With optB88-vdW, we obtain for Cu2ScLuO2SeS [Imm2] (remark: doubtful: it includes the strain energy of another functional's geometry) an energy of mixing from LuScCu2O2Se2 and LuScCu2O2S2 in the P4mm structure of 5.527 meV/atom.